First-principles data

dissociation of adsorbed N₂H₄ into NH₂NH* and H* on Ir(211) bearing 1.6 hexafluoroacetylacetonate per nm², 1.82 nm² cell, hfac: hexafluoroacetylacetonate
functional: rev-vdW-DF2
remark: this method missed its lab check on clean surfaces' barriers
forward activation barrier from the adsorbed reactant: 1.01 eV
E_TS − E(separately adsorbed products): 0.98 eV

(CH₃)₂NNH₂* → N(CH₃)₂* + NH₂* on Rh(111) precovered with 9.9 F atoms/nm², simulation cell of 1.01 nm² in the surface plane
functional: r²SCAN+rVV10//rev-vdW-DF2
remark: the same calculation in rev-vdW-DF2 missed its lab check on clean surfaces' barriers; the barrier may be too high, as the path starts above the reactants' lowest state; the slab's lower magnetic state isn't used
forward activation barrier from the adsorbed reactant: 1.33 eV
change in transition-state energy from the clean surface, with both energies relative to the gas: -0.40 eV